{"formula": "delafossite YCuO2", "sg": "R-3m", "xc": "vdW-DF2", "computed band gap [eV]": 2.94, "experiment": "YCuO2 (phase not stated): optical gap = 3.5 eV"}
{"formula": "La3Ag2NiSn3", "sg": "P-62m", "xc": "LDA (VWN)", "computed band gap [eV]": 0.00}
{"formula": "CoAsS3", "sg": "C2/m", "case": "on the lattice of CoPS3", "xc": "DFT (LDA)", "computed band gap [eV]": 0.00}
{"formula": "NiPd8In5", "sg": "Amm2", "case": "on the lattice of NiAg8In5", "xc": "SOGGA", "computed band gap [eV]": 0.00}
{"formula": "Pd6CuAuIn2", "sg": "P-1", "case": "-0.8% biaxial strain in the (001) plane", "xc": "DFT-PBEsol", "computed band gap [eV]": 0.00}
{"formula": "beta-acetonitrile (C2H3N)", "xc": "rVV10", "computed band gap [eV]": 6.18}
{"formula": "Pb4SO3", "sg": "P-43m", "xc": "DFT-HSE06", "computed band gap [eV]": 0.35}
{"formula": "Ca2HfTiO6", "sg": "I4/m", "xc": "GW (G₀W₀@r²SCAN)", "computed band gap [eV]": 4.92}
{"formula": "CS2", "sg": "Cmce", "case": "pressure: 1 GPa", "xc": "HSE06+D3", "computed band gap [eV]": 3.86}
{"formula": "AmBr2", "sg": "P2_1/c", "xc": "DFT-HSE06", "computed band gap [eV]": 1.99}
{"formula": "BaSnF6", "sg": "Fm-3m", "case": "+0.8% (111) biaxial strain", "xc": "DFT-r2SCAN", "computed band gap [eV]": 6.74}
{"formula": "HfSn2SSe5", "sg": "P3m1", "case": "uniaxial [1-100] strain of -0.75%", "xc": "TASK", "computed band gap [eV]": 1.35}